Calculated properties

When InP (F-43m) with Y on 3.12% of the In sites (6.1×10²⁰ cm⁻³) (periodic array of neutral dopants, at the undoped r2SCAN+rVV10 lattice, site symmetry -43m) is calculated with DFT (r2SCAN) (remark: not checked against measurements), the mean nearest-neighbor distance of Y is 2.671 Å, the displacement of Y from the lattice site is 0.00 Å and the mean nearest-neighbor distance of the replaced atom in the undoped host is 2.549 Å.

We ran DFT (r2SCAN) on heavily doped GaAs (F-43m) with 1.56% substitution of Ga by Y ([Y] = 3.4×10²⁰ cm⁻³) (periodic array of neutral dopants, at the undoped r2SCAN lattice, site symmetry -43m) (remark: not checked against measurements) and found that its mean nearest-neighbor distance of Y is 2.704 Å, its displacement of Y from the lattice site is 0.00 Å and its mean nearest-neighbor distance of the replaced atom in the undoped host is 2.454 Å.